With r²SCAN, we obtain for the (0 1 0) facet of Sr3WO6 (space group P21/c) (O termination above O and SrO) a γ_surf of 1.00 J m⁻².
Calculations on the (101) surface of ScAg4 (space group I4/m) (ending in Ag over Ag and Sc) with r²SCAN yield a γ_surf of 1.44 J m⁻².